Computed values

| formula | symmetry | theory | result |
|---|---|---|---|
| Pb4Sn2Ta2O13 | Imm2 | r²SCAN | splitting of the top two valence bands 0.04 eV |
| Nd2OsO5 | I4/m | r²SCAN | magnitude of the Os spin magnetic moment with spin-orbit coupling, excluding 4f moments 0.52 μB |